Calculated properties

Nb diffusion along the Σ5 (310)[001] symmetric tilt grain boundary in fcc Rh | PBEsol (remark: the same calculation in r2SCAN missed its lab check) | segregation energy referenced to the solute's lowest-energy site in bulk Rh (negative values favor segregation): -0.22 eV